DFT results

Er$_2$SbSe (R$\bar{3}$m) by PET-OMat-S (machine-learned potential) => elastic constant C44 54.80 GPa, Poisson's ratio (Hill average) 0.279, longitudinal speed of sound in a polycrystal 3.618 km/s, transverse speed of sound in a polycrystal 2.002 km/s, elastic Debye temperature 223.7 K
Pb$_3$GeO$_5$ (P$\bar{4}$3m) by rSCAN => hole mass (harmonic mean over directions) 0.711 m_e
MnNiGa$_2$ (P4/mmm) by WC => density of states within about 0.2 eV of the Fermi level 0.430 states/eV per atom, mean Fermi velocity 4.178 10⁵ m/s, spin polarisation near the Fermi level -26.38 %, largest spin moment on one atom 2.201 μB, magnetocrystalline anisotropy (positive for an easy axis) 0.113 meV/atom, magnetocrystalline anisotropy per volume (positive for an easy axis) 1.452 MJ/m³
MgCd$_2$Sn$_2$Se$_5$ (R3m), R3m-type order, 30% pairs of dissimilar atoms by PET-OMAD-S (machine-learned potential) => volume 24 Å³ per atom
Cu2In2Se2TeS (P1) by MGGAC => hole mass (harmonic mean over directions) 0.377 m_e
PbGeSi$_3$ (C2/m) by MACE-MPA-0 (machine-learned potential) => volume 24 Å³ per atom
B3P2As (Pmm2) by PBEsol => volume 12 Å³ per atom
B$_2$SbAs (P$\bar{4}$m2) by PBEsol => volume 16 Å³ per atom
C$_{14}$H$_{24}$N$_2$NiO$_{15}$P$_4$ (C2/c), +2% (001) biaxial strain by SCAN+rVV10 => net magnetic moment 0.0 μB per atom
CoPt$_5$Zn$_4$ (P4/mmm), -0.5% (001) biaxial strain by PBEsol => net magnetic moment 0.2 μB per atom
Mn$_4$CuAl$_5$ (P4/mmm) by PBEsol => density of states within about 0.2 eV of the Fermi level 0.501 states/eV per atom, spin polarisation near the Fermi level -32.39 %, largest spin moment on one atom 2.237 μB, magnetocrystalline anisotropy (positive for an easy axis) 0.119 meV/atom, magnetocrystalline anisotropy per volume (positive for an easy axis) 1.500 MJ/m³, orbital moment of the most magnetic element 0.030 μB
HfPd$_2$Cu (Pmmn) by r2SCAN => formation energy -0.7 eV per atom
Li$_4$SnS$_4$ (lithium orthothiostannate) (I$\bar{4}$2m) by HSE06 => mean electron effective mass 0.50 electron masses
Ti$_8$Co$_7$Ir (I4/mmm), at 16 GPa by r2SCAN => volume 13 Å³ per atom
Rb$_2$Al$_2$As$_2$O (C2/m) by HSE06 => calculated smallest direct gap 2.624 eV, median energy of the optical transitions 5.847 eV
MgBeCd$_4$Se$_6$ (P3m1) by r2SCAN => mean electron effective mass 0.14 electron masses
Ag$_5$Au$_2$ (I4/mmm) by SevenNet-l3i5 (machine-learned potential) => volume 18 Å³ per atom
SnS (P4/nmm), started as Cmce by rev-vdW-DF2 => formation energy -0.5 eV per atom [experimental value: SnS (Pnma): formation enthalpy = -100 kJ/mol (298 K)]
RbSc$_5$Te$_4$Se$_4$ (Cm), +3.6% (001) biaxial strain by revPBE0 => calculated band gap 2.3 eV
Fe$_6$SnSi (P4/mmm) by r2SCAN => density of states within about 0.2 eV of the Fermi level 0.658 states/eV per atom, spin polarisation near the Fermi level -44.38 %, largest spin moment on one atom 2.727 μB
MgB$_4$ (magnesium tetraboride) (Pnma), +2.4% (100) biaxial strain by PBEsol => mean electron effective mass 0.42 electron masses
YbRuO$_3$ (Pnma) by HSE06 (remark: doubtful: it includes the strain energy of another functional's geometry) => formation energy -2.2 eV per atom
Ba4NiNbO8 (Cmmm) by r2SCAN => formation energy -2.8 eV per atom
PtAu$_3$Pd$_3$Al (C2/c) by HSE06 (remark: doubtful: it includes the strain energy of another functional's geometry) => formation energy -0.4 eV per atom
Mg$_2$Hf$_2$SnO$_8$ (C2/m) by SevenNet-0 (machine-learned potential) => formation energy -2.8 eV per atom
Sc$_5$Sb$_4$Te (I4/m) by r2SCAN => elastic constant C33 163.4 GPa, elastic constant C44 31.11 GPa, Poisson's ratio (Hill average) 0.245, longitudinal speed of sound in a polycrystal 4.822 km/s, transverse speed of sound in a polycrystal 2.804 km/s, elastic Debye temperature 314.9 K
Ge$_7$Si (P$\bar{4}$3m) by PBEsol => bulk modulus 72 GPa
Cd$_4$SnS$_3$Te$_2$ (R3m) by r2SCAN+rVV10 => formation energy -0.5 eV per atom
SnGe$_4$SiN$_8$ (Pm) by LDA => calculated band gap 1.9 eV
Ti3S2Se2Te2 (P3m1) by LDA (remark: doubtful: it includes the strain energy of another functional's geometry) => formation energy -0.9 eV per atom
TiRu$_6$Al (Pmm2) by HSE06 (remark: doubtful: it includes the strain energy of another functional's geometry) => formation energy -0.2 eV per atom
V$_6$SnPb (Pm$\bar{3}$) by SevenNet-0 (machine-learned potential) => volume 16 Å³ per atom